{"compound": "an O vacancy near the interface of Al2O3 on Si(001)", "system": "2.8 Å into the amorphous Al2O3 from interface 1, the upper (001) face of Si against Al2O3, total charge +1, reaction: H in the O vacancy → the vacancy + H on a nearby anion", "method": "r²SCAN", "remark": "one path at one site in one model; not checked against measurements", "forward barrier [eV]": 3.32, "reverse barrier [eV]": 0.75, "reaction energy (final less initial state) [eV]": 2.57}
{"compound": "undercoordinated O with one Al neighbor near the interface of amorphous Al2O3 on monolayer WSe2", "system": "1.1 Å into the amorphous Al2O3 from interface 2, total charge 0, reaction: O-H + H′2 → O-H′ + HH′", "method": "r²SCAN+rVV10", "remark": "one path at one site in one model; not checked against measurements", "forward barrier [eV]": 1.89, "reverse barrier [eV]": 1.89, "reaction energy (final less initial state) [eV]": 0.00}
{"compound": "an In dangling bond (backed by two P and one O) near the interface of Al2O3 on In-terminated InP(001)", "system": "0.5 Å into the InP from interface 1, the upper cation-terminated (001) face of InP against Al2O3, total charge 0, reaction: In-H → bare In + H in a nearby bond", "method": "HSE", "remark": "one path at one site in one model; the bonds that change differ from those named; not checked against measurements", "forward barrier [eV]": 1.43, "reverse barrier [eV]": 0.62, "reaction energy (final less initial state) [eV]": 0.81}
{"compound": "host O atom near the interface of a-SiO2 on a-InGaZnO4 (model 2)", "system": "4.2 Å into the amorphous InGaZnO4 from interface 1, total charge +1, reaction: O-H → H on another O, sought towards the channel's middle", "method": "HISS", "remark": "one path at one site in one model; an end point may not be fully relaxed; the climb out of an intermediate well exceeds this barrier; more than one step, with one saddle converged; not checked against measurements", "forward barrier [eV]": 0.41}
{"compound": "a Si dangling bond (backed by three C) near the interface of Al2O3 on 4H-SiC(0001)", "system": "0.8 Å into the 4H-SiC from interface 1, the Si face, (0001), of 4H-SiC against Al2O3, total charge 0, reaction: Si• + HCl → Si-Cl + H", "method": "HISS", "remark": "one path at one site in one model; the start was held apart, and is no minimum; a doubtful saddle; no saddle lies above both ends; not checked against measurements", "forward barrier [eV]": 0.00}
{"compound": "C dangling bond on a hollow-site C adatom back-bonded to three Si, near the interface of SiO2 with the polar (0001) and (000-1) faces of 4H-SiC (model 3)", "system": "0.5 Å into the amorphous SiO2 from interface 1, the Si face, (0001), of 4H-SiC against SiO2, total charge 0, reaction: C-H → H in one of that atom's back bonds", "method": "HISS", "remark": "one path at one site in one model; the same calculation in HSE06 missed its lab check", "forward barrier [eV]": 4.24, "reverse barrier [eV]": 0.33, "reaction energy (final less initial state) [eV]": 3.91}
{"compound": "N vacancy close to the GaN(1-100)/SiO2 interface", "system": "6.2 Å into the GaN from interface 1, total charge +2, reaction: H in the N vacancy → the vacancy + H on a nearby anion", "method": "HISS", "remark": "one path at one site in one model; a higher saddle may be missing; not checked against measurements", "forward barrier [eV]": 2.51, "reverse barrier [eV]": 1.19}
{"compound": "threefold-coordinated Si atom with one dangling bond and three O neighbours, near the interface between SiO2 and Si(001)", "system": "3.1 Å into the amorphous SiO2 from interface 1, total charge 0, reaction: Si-Cl + H2O → Si-OH + HCl", "method": "HISS", "remark": "one path at one site in one model; the top is that of the reactants' approach, before the bond breaks; the reactants have a lower arrangement; not checked against measurements", "forward barrier [eV]": 0.33}
{"compound": "regular Al-O bond near the interface of Al2O3-covered In0.5Ga0.5As(110)", "system": "1.8 Å into the amorphous Al2O3 from interface 1, the upper (110) face of In0.5Ga0.5As against Al2O3, total charge 0, reaction: Al-O + H2 → Al-H + H-O", "method": "r²SCAN", "remark": "one path at one site in one model; may include a change elsewhere in the stack; not checked against measurements", "forward barrier [eV]": 0.81, "reverse barrier [eV]": 0.05, "reaction energy (final less initial state) [eV]": 0.76}
{"compound": "regular aluminum–oxygen bond near the interface of amorphous Al2O3 on SnO(001)", "system": "1.5 Å into the amorphous Al2O3 from interface 1, total charge 0, reaction: Al-O + H2 → Al-H + H-O", "method": "HISS", "remark": "one path at one site in one model; not checked against measurements", "forward barrier [eV]": 0.47, "reverse barrier [eV]": 0.69, "reaction energy (final less initial state) [eV]": -0.22}
{"compound": "regular silicon–oxygen bond near the interface of SiO2 on the polar faces of Al0.25Ga0.75N", "system": "1.6 Å into the amorphous SiO2 from interface 1, the metal face, (0001), of Al0.25Ga0.75N against SiO2, total charge 0, reaction: Si-O + H2O → Si-OH + H-O", "method": "r²SCAN+rVV10", "remark": "one path at one site in one model; may include a change elsewhere in the stack; not checked against measurements", "forward barrier [eV]": 1.82, "reverse barrier [eV]": 3.04, "reaction energy (final less initial state) [eV]": -1.22}
{"compound": "unbroken Si-O bond near the HfSiO4-on-Si(001) interface", "system": "0.1 Å into the Si from interface 1, the upper (001) face of Si against HfSiO4, total charge 0, reaction: Si-O + HF → Si-F + H-O", "method": "r²SCAN+rVV10", "remark": "one path at one site in one model; not checked against measurements", "forward barrier [eV]": 1.62}
{"compound": "a Si dangling bond (backed by two Si and one O) near the interface of HfO2 on Si(001)", "system": "0.4 Å into the Si from interface 1, the upper (001) face of Si against HfO2, total charge 0, reaction: Si-F + H2O → Si-OH + HF", "method": "r²SCAN+rVV10", "remark": "one path at one site in one model; an end point may not be fully relaxed; more than one step, with one saddle converged; not checked against measurements", "forward barrier [eV]": 0.69, "reverse barrier [eV]": 0.05}
{"compound": "N vacancy close to the Al0.25Ga0.75N(0001)/Al2O3 interface", "system": "4.0 Å into the Al0.25Ga0.75N from interface 1, the Ga face, (0001), of Al0.25Ga0.75N against Al2O3, total charge +1, reaction: the N vacancy + H2 → 2 H on its cations", "method": "HSE", "remark": "one path at one site in one model; the H2 is bound to the site; the start is hardly a minimum; not checked against measurements", "forward barrier [eV]": 0.00, "reaction energy (final less initial state) [eV]": -1.82}
{"compound": "non-defective Al–O bond near the interface of amorphous Al2O3 on the β-Ga2O3(-201) surface", "system": "1.1 Å into the amorphous Al2O3 from interface 2, total charge 0, reaction: Al-O + H2 → Al-H + H-O", "method": "r²SCAN", "remark": "one path at one site in one model; not checked against measurements", "forward barrier [eV]": 1.18, "reverse barrier [eV]": 0.03, "reaction energy (final less initial state) [eV]": 1.15}
{"compound": "missing oxygen atom near the interface of o-HfO2(100) on a-SiO2", "system": "0.3 Å into the orthorhombic HfO2 from interface 2, total charge +1, reaction: H in the O vacancy → the vacancy + H on a nearby anion", "method": "HSE", "remark": "one path at one site in one model; not checked against measurements", "forward barrier [eV]": 2.20, "reverse barrier [eV]": 1.20, "reaction energy (final less initial state) [eV]": 1.00}